We ran DFT (PBEsol) on Sr2Nb2O7 (No. 12) and found that its min. optical phonon freq. at Γ (imag. as negative) is 84.45 cm-1.
We ran MACE-MPA-0 (machine-learned potential) on Al3PAsSb (No. 20) and found that its min. optical phonon freq. at Γ (imag. as negative) is 78.43 cm-1.
We ran DFT (PBEsol) on BaIrP (No. 64) and found that its min. optical phonon freq. at Γ (imag. as negative) is 37.02 cm-1.
When BaSrIn (No. 216) is calculated with DFT (PBEsol), the min. optical phonon freq. at Γ (imag. as negative) is 89.11 cm-1.
We ran MACE-MPA-0 (machine-learned potential) on Sr3In4Al2 (No. 12) and found that its min. optical phonon freq. at Γ (imag. as negative) is 39.67 cm-1.
We ran PET-OMat-S (machine-learned potential) on Hf2Ni2Au (No. 127) and found that its min. optical phonon freq. at Γ (imag. as negative) is 69.31 cm-1.
When Rh8Cu (No. 139) is calculated with DFT (PBEsol), the min. optical phonon freq. at Γ (imag. as negative) is 140.6 cm-1.
When Ti5AlPb2 (No. 140) is calculated with DFT (PBEsol), the min. optical phonon freq. at Γ (imag. as negative) is 63.89 cm-1.
We ran PET-OMat-S (machine-learned potential) on RuCoCu2Al5 (No. 44) and found that its min. optical phonon freq. at Γ (imag. as negative) is 70.70 cm-1.
When MgV5Ru6 (Immm) is calculated with MACE-MPA-0 (machine-learned potential), the min. optical phonon freq. at Γ (imag. as negative) is 109.6 cm-1.
We ran MACE-MPA-0 (machine-learned potential) on Ta2WMn (No. 123) and found that its min. optical phonon freq. at Γ (imag. as negative) is 108.2 cm-1.
We ran DFT (PBEsol) on Nb2IrCo3 (P63/mmc) and found that its min. optical phonon freq. at Γ (imag. as negative) is 39.69 cm-1.